DFT-r2SCAN predicts that neutral antisite Ti on the Mo sublattice (Ti_Mo) in WTiMo2S8 in #44 (24-atom cell, from the pure elements) (remark: doubtful: it includes the strain energy of another functional's geometry) has an E_form of -0.33 eV.
DFT-r2SCAN predicts that neutral antisite W on the Y sublattice (W_Y) in YWO4 in #65 (24-atom cell, from the pure elements) has an E_form of 6.17 eV.
r2SCAN+SOC predicts that a neutral Si vacancy (V_Si) (site 1 of 5) in Zr2Ti6Si7Ge in #8 (32-atom cell, from the pure elements) (remark: doubtful: it includes the strain energy of another functional's geometry) has an E_form of 2.68 eV.
DFT-r2SCAN predicts that a neutral P vacancy (V_P) (site 1 of 3) in Ga6AlP3As4 in #8 (42-atom cell, from the pure elements) has an E_form of 3.75 eV.
DFT-HSE06 predicts that a neutral Nb vacancy (Vac_Nb) (14-fold site) in Nb8V in #139 (27-atom cell, V-rich) (remark: doubtful: it includes the strain energy of another functional's geometry) has an E_form of 3.20 eV.
DFT-PBEsol predicts that a neutral Al vacancy (V_Al) (next to 10 Al) in YRuAl11 in #2 (26-atom cell, from the pure elements) has an E_form of -0.11 eV.
DFT-PBEsol gives a neutral Te vacancy (V_Te) (5-fold site) in Nb2Te3 in #11 (30-atom cell, Te-rich) (remark: doubtful: it relaxed to a cell whose proportions differ from the given one's by over 8%) an E_form of 3.19 eV.
DFT-r2SCAN predicts that neutral interstitial O (O_i) in Sc5Al3N8 in #99 (32-atom cell, from the pure elements) has an E_form of -0.21 eV.
DFT-PBEsol gives neutral antisite Sr on the Ca sublattice (Sr_Ca) in SrCaTi2O6 in #121 (40-atom cell, from the pure elements) an E_form of -0.07 eV.
r2SCAN+SOC predicts that a neutral vanadium vacancy (Vac_V) in HfV2P in #63 (24-atom cell, from the pure elements) (remark: doubtful: it includes the strain energy of another functional's geometry) has an E_form of 2.98 eV.
SevenNet-0 (machine-learned potential) predicts that a neutral Cl vacancy (V_Cl) in Rb2OsF2Cl4 in #12 (36-atom cell, from the pure elements) has an E_form of 1.75 eV.
DFT-PBEsol predicts that neutral antisite Rh on the Ru sublattice (Rh_Ru) in RuRh3 in #139 (32-atom cell, Rh-rich) has an E_form of -0.07 eV.
SevenNet-0 (machine-learned potential) predicts that a neutral Be vacancy (V_Be) (10-fold site) in Be17Zr2 in #166 (38-atom cell, Be-rich) has an E_form of 1.29 eV.
DFT (LDA) gives a neutral Sr interstitial in Cs2SrMnBr6 in P-3m1 (30-atom cell, from the pure elements) (remark: doubtful: it includes the strain energy of another functional's geometry) an E_form of -0.13 eV.
DFT-HSE06 predicts that a neutral Mg vacancy (V_Mg) in Ba3CaMg2 in #123 (24-atom cell, from the pure elements) (remark: doubtful: it includes the strain energy of another functional's geometry) has an E_form of 0.63 eV.
DFT-PBEsol gives a neutral Hg vacancy (site 4 of 4) in MgHg4SeTe4 in Imm2 (30-atom cell, from the pure elements) an E_form of 1.80 eV.
DFT-PBEsol gives neutral antisite Pt on the Zn sublattice (Pt_Zn) in HfRhPtZn in #119 (32-atom cell, from the pure elements) an E_form of -0.21 eV.
r2SCAN-L predicts that neutral interstitial H (H_i) in Mg3Zr in #123 (32-atom cell, Zr-rich) (remark: doubtful: it includes the strain energy of another functional's geometry) has an E_form of -0.71 eV.
DFT-r2SCAN predicts that neutral antisite Hf on the Nb sublattice (Hf_Nb) in Hf5NbN6 in #155 (48-atom cell, from the pure elements) has an E_form of -1.17 eV.
r2SCAN+D4 predicts that a neutral Zn vacancy (6-fold site) in Sr3Zn8Ga3 in P-1 (28-atom cell, from the pure elements) has an E_form of 0.77 eV.
DFT-PBEsol predicts that neutral antisite Al on the Cu sublattice (Al_Cu) in θ-Al2Cu in #140 (24-atom cell, Al-rich) has an E_form of 0.38 eV.
vdW-DF-C09 predicts that neutral antisite Pb on the S sublattice (Pb_S) in MgPbSSe in #10 (32-atom cell, from the pure elements) (remark: doubtful: it includes the strain energy of another functional's geometry) has an E_form of 4.18 eV.
DFT-HSE06 predicts that a neutral Ru vacancy (V_Ru) (14-fold site) in TiRu4NiAl2 in #166 (32-atom cell, from the pure elements) (remark: doubtful: it includes the strain energy of another functional's geometry) has an E_form of 2.43 eV.
rev-vdW-DF2 gives neutral antisite Rh on the Pd sublattice (Rh_Pd) (next to 6 Pd and 6 Rh) in Rh2Pd7 in #162 (27-atom cell, Pd-rich) (remark: doubtful: it includes the strain energy of another functional's geometry) an E_form of -0.14 eV.
DFT-PBEsol predicts that a neutral Ga vacancy (V_Ga) in Mg4Au3Ga in #123 (32-atom cell, from the pure elements) (remark: doubtful) has an E_form of 0.09 eV.
DFT-r2SCAN gives neutral antisite Rh on the In sublattice (Rh_In) in Ti3IrRhIn3 in #174 (24-atom cell, from the pure elements) an E_form of -0.30 eV.
DFT-HSE06 predicts that a neutral Ru vacancy (14-fold site) in Hf5Ru6Sn in Immm (24-atom cell, from the pure elements) (remark: doubtful: it includes the strain energy of another functional's geometry) has an E_form of 2.83 eV.
DFT-HSE06 predicts that a neutral Ta vacancy (V_Ta) (site 3 of 7) in Ta13Cr3 in #38 (32-atom cell, Ta-rich) (remark: doubtful: it includes the strain energy of another functional's geometry) has an E_form of 3.47 eV.
r2SCAN+SOC predicts that a neutral Sn vacancy (V_Sn) (next to 5 S and 1 Te) in a sheet of Sn2S3Te (36-atom cell, from the pure elements) (remark: doubtful: it includes the strain energy of another functional's geometry) has an E_form of 2.34 eV.
DFT-r2SCAN predicts that a neutral Sr vacancy (V_Sr) in SrCaSSe in #160 (28-atom cell, from the pure elements) has an E_form of 7.52 eV.
DFT-r2SCAN predicts that neutral antisite Y on the Pt sublattice (Y_Pt) in Y2PtAg in #123 (32-atom cell, from the pure elements) has an E_form of 3.57 eV.
DFT-r2SCAN predicts that a neutral Se vacancy (next to 2 Cd and 2 Mg) in MgCd4S3Se2 in P1 (30-atom cell, from the pure elements) has an E_form of 3.55 eV.